At the transition-state theory on ωB97M-V//r2SCAN+rVV10 level, Mo(CO)6 adsorbed on a full inhibitor layer of methanesulfonic acid (bound by MeSO3H + OH* → CH3SO3* + H2O; 3.4 per nm²) on amorphous SiO2 with 4.1 OH per nm² (1.45 nm² cell, gas at 10 Pa) (remark: not checked against measurements; one patch of a glass that a learned potential made; the slab has a lower form; with estimated vibrations) shows a log₁₀ of the equilibrium fractional surface coverage of the undissociated molecule at 250 °C, reactions excluded of -6.8.

According to PBEsol on rescaled r2SCAN geometries, a freestanding 1.07-nm-thick (100)-oriented thin film of copper (Fm-3m) (6 atomic layers, with 7.8 F atoms/nm² adsorbed in an ordered layer on the top face, 300 K, current along [011]) (remark: not checked against measurements) has a ballistic conductance per unit width at E − E_F = -0.2 eV of 10.4 G₀/nm, a ballistic conductance per unit width at E − E_F = -0.1 eV of 8.33 G₀/nm, a ballistic conductance per unit width at E − E_F = +0.1 eV of 9.62 G₀/nm and a ballistic conductance per unit width at E − E_F = +0.2 eV of 12.6 G₀/nm.

At the r2SCAN+rVV10 level, wurtzite Al0.75Sc0.25N alloyed with Zn and Hf at 8.33% and 8.33% of the cation sites, respectively (stress-free, one quasi-random Al28Sc12Hf4Zn4N48 cell, single domain) (remark: this method missed its lab check) shows a piezo coefficient d33 of 23.6 pm/V, a piezo coefficient d31 of -8.7 pm/V, a piezo coefficient d15 of -2.9 pm/V and a film piezoelectric modulus d33,f under substrate clamping, along c of 12.41 pm/V.

At the PBEsol level, a 5-atom Au cluster on bare GaAs(110) (unreacted with the surface) (remark: the same calculation in r2SCAN+rVV10 missed its lab check; may include a change of the surface itself; a larger cell may hold a lower, longer shape; the flat form isn't level) shows an energy of the heaped or upright form less the flat-lying form of 0.26 eV.

At the RPBE on r2SCAN+rVV10 geometries level, Sr adatom on free-standing graphene with a divacancy having 4 edge C atoms substituted by N (remark: not checked against measurements; leaving the opening costs more) shows an E_b for penetration through the sheet, from the landing site of 3.50 eV.

At the PBE0-D3(BJ)//ωB97X-D3(BJ) level, gaseous GaF2Cl (name: chlorodifluorogallium) (remark: not checked against measurements) shows an IE_ad of 12.15 eV, a vertical EA of 0.66 eV, an adiabatic electron affinity (AEA) of 1.89 eV and a vertical electron detachment energy of the anion of 3.23 eV.

At the transition-state theory on optB88-vdW//r2SCAN+rVV10 level, the reaction HfCp(NMe2)3 → Hf(C5H5)(NMe2)2* + NMe2* (HfCp(NMe2)3 = (cyclopentadienyl)tris(dimethylamido)hafnium) at a full inhibitor layer of 1,3-dimethylimidazol-2-ylidene (bound by IMe → C5H7N2* + ½ H2; 3.4 per nm²) on bare W(110) (1.48 nm² cell, gas at 10 Pa) (remark: not checked against measurements; from a constrained structure, not a true saddle; the inhibitors move aside, over an unknown barrier; with estimated vibrations) shows a log10(k/s⁻¹) from the adsorbed state at 250 °C of -46.5.

According to r2SCAN+rVV10//rev-vdW-DF2, the reaction 3 Ni(acac)2(g) + AlCl3(g) + 9/2 H2(g) → Ni3Al(s) + 6 CH3CCC(CH3)O(g) + 3 HCl(g) + 6 H2O(g) (acac: acetylacetonate) (remark: this method missed its lab check, putting depositions too far uphill) has an electronic contribution to the reaction energy of 14.02 eV, a ΔG at 200 °C with each gas at 1 bar of 7.15 eV, a ΔG at 300 °C with each gas at 1 bar of 5.73 eV and a ΔG at 400 °C with each gas at 1 bar of 4.33 eV.